compound; symmetry; case; theory; remark; activation energy of diffusion at a fixed vacancy concentration [eV]
WSi₂; I4/mmm, tetragonal; vacancy-mediated migration of vanadium, on the W sublattice, in a pair with one W vacancy; optB86b-vdW on r2SCAN geometries; "the same calculation in r2SCAN missed its lab check; may not be converged with the cell's size; an upper bound"; 6.51
NbN; P6̄m2, hexagonal; vacancy-mediated migration of Rh, on the N sublattice, in a pair with one N vacancy; DFT (r2SCAN); "this method missed its lab check; an upper bound"; 2.67